Ni3VSe4 (No. 111), +1% biaxial strain in the (001) plane by DFT-PBEsol → volume 18 Å³/atom
ordered MnCo2Si0.5Ge0.5 (No. 123) by DFT-r2SCAN → volume 11 Å³/atom
GaBPAs (R3m) by PET-MAD-S 1.6 (machine-learned potential) → volume 17 Å³/atom
MoSrSe4 (No. 141) by DFT-r2SCAN → volume 33 Å³/atom
In2SnGeO7 (Cm) by DFT-HSE06 → volume 14 Å³/atom
ordered Hf0.5Zr0.5TiMnRu (No. 115) by SevenNet-l3i5 (machine-learned potential) → volume 16 Å³/atom
CrCoPr2O6 (No. 148) by DFT-HSE06 → volume 11 Å³/atom
Pd2AgCu3 (I4/mmm), I4/mmm order with 56% unlike pairs by EAM (force field) (remark: doubtful: it relaxed to a cell whose proportions differ from the given one's by over 8%) → volume 14 Å³/atom
MoSiC2 (No. 115), at 5 GPa by SevenNet-0 (machine-learned potential) → volume 11 Å³/atom
TlScK2Cl6 (No. 146), R3 order with 20% unlike pairs by DFT-HSE06 → volume 32 Å³/atom
Nb4P5 (No. 87), -1% biaxial strain in the (001) plane by DFT-r2SCAN → volume 17 Å³/atom
PbSnSe2 (P4/mmm) by DFT-PBEsol → volume 27 Å³/atom
Sn3Ni4CoY2 (No. 115) by DFT-r2SCAN → volume 18 Å³/atom
TlSe-type InGaSe2 (I4/mcm), +2.4% uniaxial strain along [110] by BEEF-vdW → volume 28 Å³/atom
Nb9Ti (No. 123) by DFT-r2SCAN → volume 18 Å³/atom
AgLa2LiO2Te2 (No. 115) by DFT-HSE06 → volume 22 Å³/atom
ordered Mg0.4Hg0.6S0.8Se0.2 (No. 44) by DFT-PBEsol → volume 25 Å³/atom
Ir3Fe (No. 221) by BEEF-vdW → volume 14 Å³/atom
Ta4C3P (No. 166) by DFT-r2SCAN → volume 12 Å³/atom
ordered Rb0.5K0.5HSO3 (No. 1), +1.5% uniaxial strain along [001] by DFT-HSE06 → volume 15 Å³/atom
PbGe3Te4 (No. 160), at 2 GPa by BEEF-vdW → volume 31 Å³/atom
HfRb4Se4 (No. 121), +2.25% biaxial strain in the (001) plane by DFT-PBEsol → volume 49 Å³/atom
Bi2AgCuO4 (No. 1) by DFT-PBEsol → volume 18 Å³/atom
ordered Sc0.5Al0.25Ga0.25N (No. 6), at 5 GPa by PET-MAD-S 1.6 (machine-learned potential) → volume 12 Å³/atom